Computed values

Crystal  System  Functional  Remark  Result
Al–Ti co-doped polar o-phase HfO₂ (Pca2_1) with Al on 6.25% and Ti on 3.12% of cation sites, compensated by vacancies on 1.56% of O sites  zero external stress, one Hf₂₉Al₂TiO₆₃ SQS supercell, one domain, index 1 for the long axis and 3 for the polar axis, pointing along P relative to fluorite  r2SCAN meta-GGA  not checked against measurements  elastic stiffness constant C11 278 GPa; elastic stiffness constant C22 392 GPa; elastic stiffness constant C33 399 GPa; elastic stiffness constant C23 130 GPa; elastic stiffness constant C13 80 GPa; elastic stiffness constant C12 113 GPa
gas-phase dissociative electron attachment e⁻ + Rh(MeCp)(CO)2 → Rh(CO)2⁻ + MeCp  -  PBE0-D3(BJ)//ωB97X-D3(BJ)  not checked against measurements  thermochemical threshold at 0 K 1.63 eV